Calculated properties

At the hybrid DFT (HSE06) level, a sulfur–oxygen defect pair ($\mathrm{S_{Ge}}$–$\mathrm{O_{i}}$) in Ge (at the measured lattice, charge +1, spin 1/2, about C1 symmetry, nucleus: Ge with 4 Ge at 2.44 to 2.45 Å, 3.92 Å from the atom with the most spin) (remark: the isotropic part lacks core polarization) shows an a$_{iso}$(⁷³Ge) of -24.4 MHz and a ⁷³Ge axial hyperfine parameter b (defined by A∥ = a + 2b) of -1.53 MHz.